DFT results

[HSE06 on r²SCAN geometries] underdense amorphous InGaZnO4 of density 5.53 g/cm³, O atom (bonded to 2 In and 2 Zn; 3.59 Å from the defect) at interstitial H (charge +1; as a hydroxyl; nearest metals Zn at 2.3 Å, Ga at 2.5 Å, In at 2.6 Å, Zn at 2.8 Å and In at 2.9 Å) (remark: such values missed their lab check; a learned potential made the glass): C_Q(¹⁷O) = 3.72 MHz